Computed values

The (11-20) surface plane of BaCuBi (P-6m2) (11.6 Å slab) was studied in PET-MAD-S 1.6 (machine-learned potential), where its surface energy equals 0.72 J m⁻².

Within HISS, the (001) surface plane of BaAg4As2 (P42/mnm) (8.6 Å slab) (remark: doubtful: it includes the strain energy of another functional's geometry) is found to have a surface energy of 0.63 J m⁻².